Calculated properties

r²SCAN+rVV10 gives MnSbSe2I (C2/m) an electron effective mass parallel to the layers of 0.32 m₀, a density-of-states mass of conduction electrons of 1.2 m₀, an electron effective density of states (Nc) at 300 K of 3.4e+19 cm⁻³, a CB1–CB2 separation within the CBM spin channel of 0.40 eV, a hole effective mass mh* of 0.95 m₀ and an intralayer hole effective mass of 1.1 m₀.

r²SCAN+rVV10 gives CsAgGa2I8 (P-3, no. 147) a ⟨V_Bader⟩(Cs) of 42.0 Å^3, a ⟨V_Bader⟩(Ag) of 20.9 Å^3, a ⟨V_Bader⟩(Ga) of 15.5 Å^3 and a ⟨V_Bader⟩(I) of 47.3 Å^3.

r²SCAN+rVV10 gives TlNbOBr4 (C2, no. 5) a stiffness matrix element C44 of 16.8 GPa, a stiffness matrix element C55 of 11.4 GPa, a stiffness matrix element C66 of 12.0 GPa, a stiffness matrix element C15 of -3.1 GPa, a stiffness matrix element C25 of -1.6 GPa and a stiffness matrix element C35 of -2.8 GPa.

DFT-r2SCAN gives NiIr5S8 (F-43m, no. 216) a principal EFG component Vzz at the Ni site of 0.00 ×10²¹ V/m².

DFT-r2SCAN gives Tb5Tl3 (P63/mcm, no. 193) a CIE 1976 lightness of 77, a CIE 1976 a* coordinate of 0.00, a b* (CIELAB color) of 8 and a C* of 8.

DFT-r2SCAN gives Mg5Pd2Sn4 (Pbam, no. 55) an average Bader charge of Mg of 1.56 e, an average Bader charge of Pd of -1.70 e and an average Bader charge of Sn of -1.10 e.

DFT-r2SCAN predicts that Mg3ZnGa (P1, no. 1) has an average volume per atom of 19.3 A^3/atom.

DFT-r2SCAN gives antiperovskite Ca3BiN a calculated minimum direct band gap of 0.73 eV and a calculated energy gap including spin-orbit interaction of 0.39 eV.

r²SCAN+rVV10 predicts that Sn3Se2S (Immm, no. 71) has a closest Sn–S contact distance of 2.90 Å and a closest Sn–Se contact distance of 2.96 Å.

DFT-r2SCAN gives K4Au7Ge2 (R-3m, no. 166) a Ge 4p electron count per atom (filled states) of 3.2 and a centre of gravity of the occupied Ge 4p states with respect to the Fermi energy of -3.27 eV.

DFT-r2SCAN gives MnFeZn (I4mm) a 450 nm reflectance of 52 %, a 550 nm reflectance of 54 %, a 633 nm reflectance of 56 % and a 650 nm reflectance of 56 %.

r²SCAN+U gives Sr2FeF7 (P21/c, no. 14) a maximum spin moment within an atomic sphere of 4.10 μ_B and an altermagnetic stabilisation energy, min E_other − min EAM of -0.2 meV per magnetic atom.